First-principles data

With r²SCAN+rVV10, we obtain for NiNb$_{8}$PTe$_{8}$ [Pba2] a mass density of 6.60 g/cm3, a formation energy with respect to competing phases of -17 meV/atom, an atomisation energy per atom of 5.23 eV per atom and a density of states at the Fermi level of 0.50 per eV per atom.
With r2SCAN, we obtain for TlPb$_{2}$InSe$_{4}$ [C2/m] a mass density of 7.53 g/cm3, a formation energy with respect to competing phases of 37 meV/atom and an atomisation energy per atom of 3.17 eV per atom.